formula; case; functional; remark; thermochemical threshold energy at 0 K [eV]
gas-phase dissociative ionization e⁻ + HfMe3 → HfMe2⁺ + CH3 + 2 e⁻; -; PBE0-D3(BJ)//ωB97X-D3(BJ); not checked against measurements; 9.40
dissociative attachment (e + IBr → I⁻ + Br, gas phase); -; CCSD(T)//ωB97X-D3(BJ); not checked against measurements; -1.26
dissociative electron capture by In(OAc) to form In + OAc⁻ in the gas phase; -; ωB97M-V//ωB97X-D3(BJ); not checked against measurements; 1.19
the gas-phase dissociative ionization e⁻ + NEtMe2 → NEtMe⁺ (rearranged) + CH3 + 2 e⁻; parent molecule: ethyldimethylamine; B2GP-PLYP-D3(BJ)//ωB97X-D3(BJ); this method's mean absolute error is over its lab check's limit; 8.32
gas-phase ion-pair formation e⁻ + Mo(NCMe)2 → Mo(NCMe)⁻ + MeCN⁺ + e⁻; NCMe: acetonitrile; PBE0-D3(BJ)//ωB97X-D3(BJ); "not checked against measurements; a ground state's spin is unsure"; 11.36
the gas-phase ion-pair formation e⁻ + V(OMe)2 → V(OMe)⁺ + OCH3⁻ + e⁻; -; B2GP-PLYP-D3(BJ)//ωB97X-D3(BJ); not checked against measurements; 9.79
gas-phase dissociative electron attachment e⁻ + ZnCl(NMe2) → ZnCl + NMe2⁻; -; ωB97M-V//ωB97X-D3(BJ); not checked against measurements; 2.35
gas-phase dissociative ionization e⁻ + BH2(iPr) → BH(iPr) + H⁺ + 2 e⁻; -; PBE0-D3(BJ)//ωB97X-D3(BJ); not checked against measurements; 17.90
reaction SnH2Br2(g) + e⁻ → SnHBr2⁻(g) + H(g); -; CCSD(T)//ωB97X-D3(BJ); not checked against measurements; -0.32
gas-phase dissociative ionization e⁻ + Cu(OMe)2 → Cu(OMe)⁺ + OCH3 + 2 e⁻; -; CCSD(T)//ωB97X-D3(BJ); not checked against measurements; 11.01
gas-phase ion-pair formation e⁻ + ZnEt(NHtBu) → ZnEt⁻ + NHtBu⁺ (rearranged) + e⁻; -; r2SCAN-D4//ωB97X-D3(BJ); not checked against measurements; 7.47
the gas-phase dissociative electron attachment e⁻ + GeH3Cl → GeH2Cl⁻ + H; -; B2GP-PLYP-D3(BJ)//ωB97X-D3(BJ); not checked against measurements; 1.21
the gas-phase ion-pair formation e⁻ + InCl2I → InClI⁺ + Cl⁻ + e⁻; -; r2SCAN-D4//ωB97X-D3(BJ); not checked against measurements; 7.83
gas-phase ion-pair dissociation e⁻ + SiI2 → SiI⁺ + I⁻ + e⁻; -; r2SCAN-D4//ωB97X-D3(BJ); not checked against measurements; 7.20
the gas-phase dissociative electron attachment e⁻ + OsOF2 → OsOF⁻ + F; -; ωB97M-V//ωB97X-D3(BJ); not checked against measurements; 2.10
the gas-phase dissociative electron attachment e⁻ + CHCl2Br → CHClBr + Cl⁻; -; ωB97M-V//ωB97X-D3(BJ); not checked against measurements; -0.40
gas-phase dissociative ionization e⁻ + SMe → CH3⁺ + S + 2 e⁻; parent molecule: methanethiyl radical; CCSD(T)//ωB97X-D3(BJ); not checked against measurements; 12.83
gas-phase dissociative ionization e⁻ + n-C6H14 → CH3CH2CH2CH2CH2 + CH3⁺ + 2 e⁻; parent molecule: hexane; PBE0-D3(BJ)//ωB97X-D3(BJ); -; 13.68
gas-phase dissociative ionization e⁻ + GaMe2(NEt2) → GaMe(NEt2) + CH3⁺ + 2 e⁻; -; B2GP-PLYP-D3(BJ)//ωB97X-D3(BJ); not checked against measurements; 13.01
gas-phase dissociative ionization e⁻ + V(OMe)4 → V(OMe)3 + OCH3⁺ (rearranged) + 2 e⁻; -; r2SCAN-D4//ωB97X-D3(BJ); not checked against measurements; 11.16
reaction CF2=CH(g) + e⁻ → C2HF⁻(g) + F(g); parent molecule: 2,2-difluorovinyl radical; B2GP-PLYP-D3(BJ)//ωB97X-D3(BJ); not checked against measurements; 2.89
EI fragmentation pathway NiCl + e⁻ → Ni⁺ + Cl + 2e⁻ (gas phase); -; r2SCAN-D4//ωB97X-D3(BJ); "not checked against measurements; the double hybrid and the other functionals disagree"; 12.08
the gas-phase ion-pair formation e⁻ + SnMe(NH2) → SnMe⁺ + NH2⁻ + e⁻; -; ωB97M-V//ωB97X-D3(BJ); not checked against measurements; 9.29
gas-phase dissociative ionization e⁻ + Si(vinyl)F → Si(vinyl)⁺ + F + 2 e⁻; -; B2GP-PLYP-D3(BJ)//ωB97X-D3(BJ); not checked against measurements; 12.99
gas-phase ion-pair dissociation e⁻ + SiClBrI2 → SiBrI2⁺ + Cl⁻ + e⁻; -; ωB97M-V//ωB97X-D3(BJ); not checked against measurements; 8.15
dissociative electron attachment to gas-phase Ir(SiH3)(CO)3 producing Ir(SiH3)(CO)2⁻ and CO; -; CCSD(T)//ωB97X-D3(BJ); not checked against measurements; -0.21
the gas-phase dissociative ionization e⁻ + SnCl2(PMe3) → SnCl2 + PMe3⁺ + 2 e⁻; -; PBE0-D3(BJ)//ωB97X-D3(BJ); not checked against measurements; 8.79
gas-phase ion-pair formation e⁻ + GaH3(NHMe2) → GaH2(NHMe2)⁺ + H⁻ + e⁻; -; CCSD(T)//ωB97X-D3(BJ); not checked against measurements; 8.22
gas-phase dissociative electron attachment e⁻ + SeH(NMe2) → Se(NMe2)⁻ + H; -; r2SCAN-D4//ωB97X-D3(BJ); not checked against measurements; 1.29
reaction SiCl(OH)(g) + e⁻ → Si(OH)(g) + Cl⁻(g); -; ωB97M-V//ωB97X-D3(BJ); not checked against measurements; 1.16
gas-phase dissociative ionization e⁻ + APTES → CH3CH2OSi(CH2CH2CH2)(OCH2CH3)2⁺ (rearranged) + NH2 + 2 e⁻; parent molecule: (3-aminopropyl)triethoxysilane; r2SCAN-D4//ωB97X-D3(BJ); not checked against measurements; 9.00
the gas-phase dissociative ionization e⁻ + NbF5(C2H4) → NbF4(C2H4)⁺ + F + 2 e⁻; -; ωB97M-V//ωB97X-D3(BJ); not checked against measurements; 12.83